formula	symmetry	case	method	result
VMnRh6	P4/mmm, no. 123	-	r2SCAN + spin-orbit coupling	magneto-crystalline anisotropy energy density K_MCA 0.063 MJ/m³; E_MAE 0.043 meV per magnetic atom
diamond cubic Si	Fd-3m	Sr on Si's site, in the growth that favours it most	r2SCAN with HSE06 band edges	formation energy for EF in the middle of the band gap 4.58 eV